Formula & Symmetry & Case & Method & Remark & Result \\
\hline
Au1 Cu1 In1 Sb1 & P3m1 & (112̄0) facet, 8.6 Å thick film & DFT-PBE & - & electronic density of states near the Fermi level (within about 0.2 eV) 0.540 states/eV per atom \\
C1 Ge4 Pb1 Si3 Sn1 & Cm & - & DFT-r2SCAN & - & electronic density of states near the Fermi level (within about 0.2 eV) 0.115 states/eV per atom \\
Co2 Fe3 Ni1 & Cmmm & (010) facet, 5.8 Å thick film & DFT-PBE & - & electronic density of states near the Fermi level (within about 0.2 eV) 1.055 states/eV per atom; spin polarisation of the electronic states near the Fermi level -74.26 %; largest single-site spin moment (m_max) 2.932 μB \\
L10 NiFe & - & (110) facet, 10.5 Å thick film & DFT-r2SCAN & - & electronic density of states near the Fermi level (within about 0.2 eV) 0.744 states/eV per atom; largest single-site spin moment (m_max) 3.133 μB \\
Fe2 Ru1 & Fmmm & (100) facet, 7.2 Å thick film & DFT-PBEsol & - & electronic density of states near the Fermi level (within about 0.2 eV) 1.381 states/eV per atom; spin polarisation of the electronic states near the Fermi level -10.64 %; largest single-site spin moment (m_max) 2.998 μB \\
RhCu & P-6m2 & (11-20) surface, 4.0 Å film & DFT-PBE & - & electronic density of states near the Fermi level (within about 0.2 eV) 1.368 states/eV per atom \\
Be1 Co1 Fe1 Si1 & F4̄3m & (110) facet, 5.6 Å thick film & DFT (LDA) & doubtful & electronic density of states near the Fermi level (within about 0.2 eV) 1.077 states/eV per atom \\
Hf1 Se3 Sn1 Te1 & Cm & - & PBE+D3(BJ) & - & electronic density of states near the Fermi level (within about 0.2 eV) 0.282 states/eV per atom \\
Rh1 Ru1 & C2/m & - & DFT-PBEsol & - & electronic density of states near the Fermi level (within about 0.2 eV) 1.184 states/eV per atom; average band velocity magnitude at EF 4.948 10⁵ m/s \\
Mn1 O4 V1 & Cmmm & (100) facet, 12.6 Å thick film & RPBE & - & electronic density of states near the Fermi level (within about 0.2 eV) 0.301 states/eV per atom; spin polarisation of the electronic states near the Fermi level 99.61 %; largest single-site spin moment (m_max) 3.245 μB \\
Se1 Ti1 & Pnma & (100) facet, 16.0 Å thick film & DFT-PBEsol & doubtful: the cells may differ in a second way, such as a distortion that only some of them made, so their differences needn't come from the stated change & electronic density of states near the Fermi level (within about 0.2 eV) 0.854 states/eV per atom \\
hcp Cu & P6₃/mmc & (101̄0) facet, 6.6 Å thick film & DFT-r2SCAN & - & electronic density of states near the Fermi level (within about 0.2 eV) 0.350 states/eV per atom \\